[HSEsol] Au1 Pt1 in Cmmm, no. 65: calculated band gap = 0.00 eV; vs experiment: Au0.5Pt0.5 (alloy): band gap = 0 eV (metallic, no gap)
[PBEsol] Fe6GaSi in R-3m: mean density of states in a window of roughly ±0.2 eV centred on EF = 0.844 states/eV per atom, spin polarisation near the Fermi level = -15.28 %, maximum site-projected spin moment = 2.398 Bohr magnetons
[LDA] Co1 La1 Zn3 in Pm-3m, no. 221, at 15 GPa (remark: doubtful): maximum site-projected spin moment = 0.000 Bohr magnetons
[HSE03] Co2 Ni1 Zn1 Zr4 in R-3m, no. 166: mean density of states in a window of roughly ±0.2 eV centred on EF = 0.815 states/eV per atom
[OFR2] Mo5 N3 W1 in P3m1, no. 156 (remark: doubtful: it includes the strain energy of another functional's geometry): enthalpy of formation = -0.37 eV/atom
[r2SCAN+SOC] RuCu3Al3 in R3m: mean density of states in a window of roughly ±0.2 eV centred on EF = 0.519 states/eV per atom
[r2SCAN] As4 Be1 Mg1 Si2 in I-4, no. 82, -2% biaxial strain in the (001) plane: direction-averaged hole mass mh (harmonic mean) = 0.273 m_e, E_strain = 6.349 meV per atom, average of the two in-plane principal stresses (tension taken as positive) = -2.448 GPa
[r2SCAN+rVV10] Br6 Ge1 Mn2 in P-31m, no. 162, P-31m order with 33% unlike pairs: volume per atom = 27.4 A^3/atom
[vdW-DF3-opt2] Cu1 Li1 Se1 in P63/mmc, no. 194: enthalpy of formation = -0.61 eV/atom
[rVV10] Nb2 Se10 Sn3 in C2/m, no. 12 (remark: doubtful: the gap is so narrow that the bands may be crossed or inverted): calculated direct gap Eg,dir = 0.290 eV
[r2SCAN+D3(BJ)] C2H12Tl2N2 in P21/c, no. 14: volume per atom = 10.8 A^3/atom
[HSE06] SrBaO4 in C2, on the lattice of SrCaO4: calculated band gap = 5.32 eV
[r2SCAN] Cd1 S1 in R3m, no. 160: effective mass of electrons = 0.16 m_e; vs experiment: Cd1 S1 (wurtzite, P63mc): electron mass = 0.21 m_e (300 K)
[TASK] Lu3FeO6 in Cmc21: magnetic moment per atom = 0.50 μ_B/atom
[r2SCAN] CsTmO2 in R-3m: volume per atom = 18.1 A^3/atom
[LAK] Mo6 Nb1 Ti1 in P4/mmm, no. 123: mean density of states in a window of roughly ±0.2 eV centred on EF = 0.567 states/eV per atom
[Stillinger-Weber (force field)] Cd1 Hg3 S3 Te1 in R3m, no. 160: minimum optical phonon frequency ω_min at the Γ point (imaginary modes negative) = 67.80 1/cm
[HISS] Al6 Er1 Y2 Zn6 in Fmmm, no. 69: magnetic moment per atom = 0.20 μ_B/atom
[PBEsol+DMFT] 1T-NbTe2: largest lasting magnetic moment of any d shell in the paramagnetic regime = 0.224 Bohr magnetons, largest instantaneous d-shell magnetic moment = 1.774 Bohr magnetons, ratio of the quasiparticle effective mass to the band mass = 1.155
[r2SCAN] Ag5 Ti2 in I4/mmm, no. 139, +0.75% uniaxial strain along [100]: mean density of states in a window of roughly ±0.2 eV centred on EF = 0.410 states/eV per atom, E_strain = 0.153 meV per atom, σ (uniaxial, tension positive) = 0.503 GPa
[r2SCAN] ordered ZrSe1.2Te0.8 in P-3m1, no. 164, +1% biaxial strain in the (0001) plane: mean density of states in a window of roughly ±0.4 eV centred on EF = 0.235 states/eV per atom
[MACE-MPA-0 (machine-learned potential)] Co3 Ni1 Pt1 Ru5 in P4mm, no. 99: enthalpy of formation = 0.17 eV/atom
[PBEsol] ordered Ir3In0.5Al0.5 in P4/mmm, no. 123: minimum optical phonon frequency ω_min at the Γ point (imaginary modes negative) = 69.56 1/cm
[PET-OMat-S (machine-learned potential)] Co4 Ir4 Nb3 Rh1 in P2/m, no. 10: G_VRH = 147.9 GPa, polycrystalline Young's modulus (Hill) = 372.5 GPa, Hill-averaged Poisson ratio = 0.259, polycrystalline longitudinal sound velocity = 5.738 km/s, transverse wave speed cT in a polycrystalline solid = 3.272 km/s, θD from elastic constants = 450.4 K